Calculated properties

Task: estimate the r2SCAN meta-GGA result for tetragonal Sc5Os4In [P4/m].
Answer: G 73 GPa and modulus of elasticity 189 GPa